Simulation summary

| crystal | space group | case | method | result |
|---|---|---|---|---|
| CaNa2SiSTe3 | Cm | on the lattice of CaAg2SiSTe3 | DFT (r2SCAN) | mean distance to the nearest neighbour 2.441 Å; mean distance from the Na site to its 4 nearest neighbours 2.802 Å |
| rhombohedral RbIBr2 | R-3m, No. 166 | with the lattice vectors of KIBr2 | DFT (r2SCAN) | mean distance to the nearest neighbour 2.860 Å; mean distance from the Rb site to its 6 nearest neighbours 3.332 Å |
| tetragonal AgY2ScC | P4/mmm, No. 123 | with the lattice vectors of MgY2ScC | DFT (r2SCAN) | mean distance to the nearest neighbour 2.593 Å; mean distance from the Ag site to its 12 nearest neighbours 3.448 Å |
| orthorhombic MnTe | Cmc21, No. 36 | +2.4% uniaxial deformation along [100], cell otherwise fixed | DFT (PBEsol) | mean distance to the nearest neighbour 2.673 Å; shortest distance from Te to its first shell of neighbours 2.673 Å; longest distance from Te to its first shell of neighbours 2.688 Å |